Simulation summary

Crystal	Case	Method	Remark	Result
a-SiO₂ surface with OH coverage of 4.1 nm⁻²	etch step (*O)2Si(OH)2 + H2O(g) → (*O)Si(OH)3 + *OH (H2O breaking the Si-O back bond; once the site has reacted with 1 H2O), at the Si atom initially coordinated to four O atoms at 1.62, 1.63, 1.63 and 1.64 Å, breaking the 1.63 Å bond, 1.45 nm² supercell	HSE06-D3(BJ)//r²SCAN+rVV10	one patch of a glass that a learned potential made; one site of one small amorphous model; the surface is metastable, as it has a lower form	theoretical gap between the highest occupied and lowest unoccupied levels of the thin slab before reaction, including surface states 7.13 eV; E_HOMO (slab, before reaction, vs. vacuum) -8.86 eV; slab LUMO energy vs. vacuum before the reaction step -1.73 eV; theoretical electronic band gap of the thin slab in the transition structure, with surface states included 6.89 eV; theoretical thin-slab energy gap with the products still on the surface, taking surface states into account 7.25 eV
Si(111), with one H on each top Si atom	etch step (*Si)3SiH + F(g) → (*Si)3Si• + HF(g) (F• taking H), 1.15 nm² cell	HSE06-D3(BJ)//r²SCAN+rVV10	its k-points omit Γ, so the gap may be too wide	theoretical gap between the highest occupied and lowest unoccupied levels of the thin slab before reaction, including surface states 1.85 eV; E_HOMO (slab, before reaction, vs. vacuum) -5.27 eV; slab LUMO energy vs. vacuum before the reaction step -3.42 eV; theoretical HOMO–LUMO gap of the thin slab after the step (including surface states, any gaseous product removed) 1.50 eV; highest occupied energy level of the slab relative to vacuum after the reaction step and removal of any gaseous product -5.30 eV; slab LUMO energy vs. vacuum after reaction, with any gas-phase product removed -3.80 eV